Simulation summary

formula; symmetry; case; method; remark; result
pyridine adsorbed on bare 4H-SiC(11-20); -; coverage 0.93 per nm², intact; r2SCAN+rVV10; -; "net Bader charge on the adsorbate -1.31 e; vacuum level shift on adsorption -0.48 eV"
reaction Ni(CH2CHCH2)2* → Ni(CH2CHCH2)* + CH2CHCH2* on the Al/Ni termination of NiAl(110) precovered by C2H5 at 5.3 per nm²; -; A = 0.94 nm²; optB88-vdW//rev-vdW-DF2; "the same calculation in rev-vdW-DF2 missed its lab check on clean surfaces' barriers; the layer has a lower arrangement that the search missed; the layer rearranges into a higher form than its reference, and a lower one may exist; it binds differently on the clean surface"; energy of the transition state less that on the clean surface, both relative to the gas 2.07 eV
C in-diffusion saddle point for the mixed Al–Ru termination of RuAl(110); -; 1.3 C atoms per nm², between the lowest-energy site up to 2.15 Å below the surface and the lowest-energy site 2.15–4.3 Å below it; rev-vdW-DF2; -; "height of C above the clean surface's top atoms -2.81 Å; distance from C to the nearest Ru 1.83 Å; distance from C to the nearest Al 1.89 Å; Bader charge of C -1.15 e"
bcc Mo(110) / Al-terminated θ-CuAl2(110) junction; -; sequence from the lowest layer up, 11:4 near-coincidence of surface cells, strains within 2.6%, 13° rotation between one crystal's close-packed rows and the next's; DFT (r2SCAN); "an idealized interface; a lead's crystal is distorted beside the interface; a lower structure may exist"; "net Bader charge per area of the lower Mo -2.8 e/nm²; net Bader charge per area of the upper CuAl2 2.8 e/nm²"
gaseous IrFCl3; -; name: trichlorofluoroiridium; binary-encounter-Bethe (BEB) theory on Hartree-Fock orbitals with an ωB97M-V threshold; "not checked against measurements; its ionization threshold is unsure"; total electron-impact ionization cross section at 12 eV 0.0554 Å²
α-quartz SiO2; P3221; S on O's site, in the growth that favours it most, with chemical potentials relative to the elements of -1.14 eV for S and -4.53 eV for O; r2SCAN with HSE06 band edges; "an unsure finite-size correction; not checked against measurements"; formation energy with Fermi level at valence band top (charge +2) -1.31 eV
monoclinic HfO2(-111) hydroxylated to 2.3 bridged and 2.3 terminal OH groups/nm²; -; "surface Hf atom (bonded to 6 O, and to Cl of the adsorbate; 1.6 Å below the adsorbate-free surface's top heavy atom) beside intact adsorbed HfCp2Cl2, coverage = 0.76/nm2"; r2SCAN ΔSCF on r2SCAN+rVV10 geometries; "its lab check passed, but had no case like this; less sure for a transition metal in a compound"; "core-level Hf 4f7/2 binding-energy shift (relative to the substrate's own line) 0.15 eV; initial-state part of the Hf 4f7/2 shift (relative to the substrate's own line) 0.13 eV; final-state (screening) part of the Hf 4f7/2 shift (relative to the substrate's own line) 0.02 eV"
InAs; F-43m; in uniaxial strain normal to (111), lateral lattice held; DFT-PBEsol; not checked against measurements; "ideal strength in uniaxial strain (first peak of the true stress) 9.87 GPa; engineering tensile strain at the peak stress 16.1 %"
Mg/La co-doped SrZrO3 perovskite (1 Mg replacing Zr and 2 La replacing Sr per 8 f.u.); -; most stable configuration found, fully relaxed cell, P1 symmetry; r2SCAN+rVV10; not checked against measurements; "effective coordination number of La 7.3; largest displacement of La from its ideal site 0.35 Å; mean bond length of Zr 2.095 Å; shortest bond of Zr 2.027 Å; effective coordination number of Zr 6; largest displacement of Zr from its ideal site 0.04 Å"
HCO* → CH* + O* step on the (001) face of Al/Cu-terminated η2-CuAl, indexed with b < c < a; -; -; optB88-vdW//rev-vdW-DF2; the same calculation in rev-vdW-DF2 missed its lab check; activation barrier from the adsorbed reactant 0.54 eV
clean NiSi(010) surface (indexed in Pnma with b as the shortest axis); -; "surface Si atom (bonded to 4 Ni and Si, and to B of the adsorbate; 0.1 Å below the adsorbate-free surface's top heavy atom) beside intact adsorbed BH3, coverage = 0.89/nm2"; r2SCAN ΔSCF on r2SCAN+rVV10 geometries; "its lab check passed, but had no case like this; the thin slab distorts; the surface is metastable, as it has a lower form"; "core-level Si 2p3/2 binding energy (from the Fermi level, calibrated to one measured line) 99.97 eV; core-level Si 2p3/2 binding-energy shift (relative to the substrate's own line) 0.40 eV; initial-state part of the Si 2p3/2 shift (relative to the substrate's own line) 0.34 eV; final-state (screening) part of the Si 2p3/2 shift (relative to the substrate's own line) 0.06 eV"
SiHCl3 adsorbed on the Si-terminated Mo3Si(110) surface pre-covered by 14.8 F nm⁻²; -; A = 1.35 nm²; rev-vdW-DF2; "the surface itself rearranges; the layer rearranges into a lower form than its reference; may include a further rebuilding of the surface"; "net Bader charge on the adsorbate 0.03 e; work function change on adsorption -0.21 eV; highest harmonic wavenumber of the adsorbate 2236 cm-1"
diamond cubic Si; Fd-3m; S on Si's site next to Se on Si's site, in its lowest form at each charge; DD-r2SCAN; -; "lowest principal value of the elastic dipole (positive if it expands the crystal) (charge 0) 0.2 eV; middle principal value of the elastic dipole (positive if it expands the crystal) (charge 0) 0.2 eV; highest principal value of the elastic dipole (positive if it expands the crystal) (charge 0) 5.9 eV"
surface reaction cyclo[C(CH2CH3)CH2CH2CHCH]* → EtCpH* + H* over the (100) facet of Ir; -; EtCpH: 1-ethylcyclopentadiene; harmonic transition-state theory on rev-vdW-DF2; this method missed its lab check on barriers; "log10 of the forward rate constant in s⁻¹ (200 °C) 12.9; log10 of the forward rate constant in s⁻¹ (300 °C) 12.9; log10 of the forward rate constant in s⁻¹ (400 °C) 12.9; log10 of the backward rate constant in s⁻¹ (300 °C, per site at unit coverages) 4.5"
amorphous indium gallium zinc oxide with an atomic ratio of In:Ga:Zn = 2:3:1; -; "O atom (neighbours Ga at 1.76 Å (which has 3 O), In at 2.06 Å (6 O), Zn at 2.17 Å (5 O); 3.11 Å from the defect) at an O vacancy (charge +2; the missing O was bonded to 2 In and 2 Ga; nearest metals Ga at 2.4 Å, In at 2.5 Å, Ga at 2.6 Å, In at 2.9 Å and In at 3.6 Å), broadening of 1 eV, energy axis shifted so the ZnO peak matches experiment"; LAK with a full core hole on r2SCAN geometries; "not checked against measurements; a learned potential made the glass"; "peak cross-section of the O K-edge absorption (1st of 5 peaks) 0.40 Mb; peak cross-section of the O K-edge absorption (2nd of 5 peaks) 0.76 Mb; peak cross-section of the O K-edge absorption (3rd of 5 peaks) 0.76 Mb; peak cross-section of the O K-edge absorption (4th of 5 peaks) 0.79 Mb; peak cross-section of the O K-edge absorption (5th of 5 peaks) 0.44 Mb"
the reaction Sc(acac)3* → Sc(CH3C(O)CHC(CH2)O)(acac)2* + H* on Al/Sc-terminated Al3Sc(111) precovered with 15.3 Al per nm²; -; 2.03 nm² cell, acac: acetylacetonate; rev-vdW-DF2; "this method missed its lab check on clean surfaces' barriers; the surface itself rearranges; an adsorbed state may be short-lived; the layer rearranges into a higher form than its reference, and a lower one may exist"; activation barrier from the adsorbed reactant 1.02 eV